Computed values

Within DFT-r2SCAN, Zr2TaB6 (P6/mmm) is found to have a 4d-projected electron count per Zr site in the occupied bands of 3.0, a zirconium 4d band centre (filled states only, Fermi level at zero) of -4.36 eV, a 5d-projected electron count per Ta site in the occupied bands of 3.8, a tantalum 5d band centre (filled states only, Fermi level at zero) of -4.40 eV, a 2p-projected electron count per B site in the occupied bands of 2.5 and a boron 2p band centre (filled states only, Fermi level at zero) of -5.67 eV.
Within DFT-r2SCAN, tetragonal Sc₃Ag₂Ga (P4/mmm) is found to have a product of resistivity and electron mean free path along the least favourable axis of 19.2 ×10⁻¹⁶ Ω m².
Within DFT-r2SCAN, rhombohedral Na₄ScU₃N₈ (R3̄m) is found to have an EFG tensor eigenvalue V_zz for Sc of 4.19 ×10²¹ V/m², a scandium electric field gradient (EFG) asymmetry parameter of 0.22, a magnitude of C_Q(Sc) of 22.3 MHz and a Sc NQR frequency ν_NQR (highest line) of 4.76 MHz.
C6H2N3Cl3 (P21) was studied in r2SCAN+rVV10, where its nearest-neighbour bond length d(C–H) equals 1.08 Å, its shortest N–N distance equals 1.13 Å, its shortest C–C distance equals 1.38 Å, its nearest-neighbour bond length d(C–N) equals 1.40 Å and its nearest-neighbour bond length d(C–Cl) equals 1.72 Å.
TlPuSiS4 (P-1) was studied in r2SCAN+rVV10, where its 6s-projected electron count per Tl site in the occupied bands equals 1.9, its barycentre of the filled part of the Tl 6s band referenced to the valence band edge E_v equals -4.54 eV, its 6p-projected electron count per Tl site in the occupied bands equals 0.8, its 6d-projected electron count per Pu site in the occupied bands equals 1.9, its 5f-projected electron count per Pu site in the occupied bands equals 5.3 and its barycentre of the filled part of the Pu 5f band referenced to the valence band edge E_v equals -0.66 eV.
Within DFT-r2SCAN, cubic V₆FeGa (Pm3̄) is found to have a modulus of rigidity (G) of 93.3 GPa, an E-modulus of 237 GPa, a Poisson's ratio of 0.27, a volumetric mass density of 6.90 g/cc, a bulk modulus (K) of 174 GPa and an elastic anisotropy index Aᵁ of 0.23.
Within DFT-r2SCAN, orthorhombic MgRuB (Fddd) is found to have an absorption cross section per unit volume of a small sphere in water from 400 to 700 nm of 15 μm²/μm³ and an absorption cross section per unit volume of a small sphere in water from 700 to 1350 nm of 4.9 μm²/μm³.
trigonal LuGaTeO₆ (P312) was studied in DFT-HSE06, where its calculated E_g equals 5.05 eV.